Computed values

crystal	space group	theory	result
orthorhombic InO4Ta	Cmmm	r2SCAN + spin-orbit coupling	valence-band spin splitting 0.00 meV; spin-splitting parameter α of the valence band 0.00 eV Å; magnitude of the conduction-band spin splitting 0.00 meV; spin-splitting coefficient αCB 0.00 eV Å
tetragonal AsCsRb2S4	I-42m	r2SCAN + spin-orbit coupling	valence-band spin splitting 0.00 meV; magnitude of the conduction-band spin splitting 0.00 meV
monoclinic Te4ThTl4	C2/m	r2SCAN + spin-orbit coupling	valence-band spin splitting 0.00 meV; spin-splitting parameter α of the valence band 0.00 eV Å; magnitude of the conduction-band spin splitting 0.00 meV; spin-splitting coefficient αCB 0.00 eV Å
tetragonal AgBr5Rb4	I4	r2SCAN + spin-orbit coupling	valence-band spin splitting 2 meV; magnitude of the conduction-band spin splitting 0.00 meV